First-principles data

With SCAN, we obtain for TiVN$_2$ (R$\bar{3}$m) (remark: doubtful: it includes the strain energy of another functional's geometry) a formation energy of -1.6 eV/atom.

Calculations on Nb$_5$VCoAg (Pmm2) with HSE06 (remark: doubtful: it includes the strain energy of another functional's geometry) yield a formation energy of 0.2 eV/atom.